First-principles data

trigonal SnGe in P-3m1, (10-10) surface, 7.4 Å thick hydrogen-passivated film | PBE (remark: doubtful) | E_vac − EF: 4.4 eV
ReCoB, slab model of the (100) surface, roughly 8 Å in thickness, outermost Co sites occupied by Pt | PBE | calculated band-gap energy: 0.0 eV